Computed values

PET-OMat-S (machine-learned potential) gives CrPt4Zn [P4/mmm, no. 123] (remark: not the ground state) a lowest optical phonon at the zone centre (negative if imaginary) of 59.09 cm⁻¹.